First-principles data

Me2S adsorbed on α-cristobalite SiO2(101) with 4.9 single silanols per nm², coverage 0.61 per nm², intact by r2SCAN+rVV10 -> shortest O-H···S hydrogen bond length, from surface H to acceptor S 2.14 Å